Compound & Symmetry & Case & Theory & Direction-averaged surface stress (tensile positive) [N/m] \\
\hline
EuCuIn4 & Cmcm, No. 63 & (001) slab, outermost layer a half-occupied layer of EuCuIn, subsurface In & DFT (r2SCAN) & 0.6 \\
Ba3ZrS5 & I4/mcm, No. 140 & (112) slab, outermost layer a half-occupied layer of Ba4S2, subsurface 2 S & r²SCAN+rVV10 & 0.0 \\
HoAu4 & I4/m & (110) surface, ending in Au over Au and Ho & DFT (r2SCAN) & 1.3 \\
Ba6In5N & R-3c, No. 167 & (10-14) slab, outermost layer Ba, subsurface Ba and 2 In & DFT (r2SCAN) & 0.6 \\